{"compound": "Pb2TiSnO6", "space_group": "I4mm, No. 107", "system": "+0.8% (001) biaxial strain", "method": "DFT (PBEsol)", "hole mass (harmonic mean over directions) [m_e]": 0.636, "energy relative to the unstrained cell [meV/atom]": 1.208, "mean in-plane stress, positive in tension [GPa]": 2.073}
{"compound": "CaNi4O8", "space_group": "R-3m", "method": "DFT (PBE)", "largest spin moment on one atom [μB]": 1.255}